| Compound | Space group | Case | Theory | Result |
|---|---|---|---|---|
| rhombohedral potassium hexafluorobromate(V) | R-3, No. 148 | keeping the KClF6 lattice | r2SCAN meta-GGA | mean nearest-neighbour distance 1.998 Å; mean bond length between the Br site and its 6 nearest neighbours 1.878 Å |
| V6Nb | R-3 | on the lattice of Ta6Nb | r2SCAN meta-GGA | mean nearest-neighbour distance 2.633 Å; mean bond length between the V site and its 8 nearest neighbours 2.846 Å |
| zinc-blende ZnS | F-43m | -3% uniaxial strain along [001], other dimensions held | r2SCAN meta-GGA | mean nearest-neighbour distance 2.309 Å; smallest first-neighbour distance of zinc 2.309 Å; distance from Zn to its farthest first-shell neighbor 2.309 Å |
| tetragonal InAu2 | I4/mmm, No. 139 | - | DFT (PBEsol) | mean nearest-neighbour distance 2.820 Å; a 3.638 Å; lattice constant c 8.480 Å; mean bond length between the In site and its 14 nearest neighbours 3.122 Å |
| Mo2Cu3Ni | P-6m2 | on the lattice of Mo2Ru3Ni | DFT (PBEsol) | mean nearest-neighbour distance 2.601 Å; mean bond length between the Cu site and its 12 nearest neighbours 2.682 Å |
| InGa | P4/mmm | on the lattice of InSn | r2SCAN meta-GGA | mean nearest-neighbour distance 3.193 Å; mean bond length between the Ga site and its 12 nearest neighbours 3.388 Å |
| trigonal SrLi2S2 | P-3m1, No. 164 | keeping the Li2SrSe2 lattice | r2SCAN meta-GGA | mean nearest-neighbour distance 2.681 Å; mean bond length between the S site and its 4 nearest neighbours 2.631 Å |
| cubic NiTa3 | Pm-3n, No. 223 | keeping the V3Ni lattice | r2SCAN meta-GGA | mean nearest-neighbour distance 2.386 Å; mean bond length between the Ta site and its 14 nearest neighbours 2.694 Å |